DFT results

formula & case & experiment & theory & bulk modulus [GPa] \\
\hline
B2 ruthenium aluminide & using the RuSi cell parameters & unstrained RuAl (Pm-3m): bulk modulus 208 GPa & PBE & 272 \\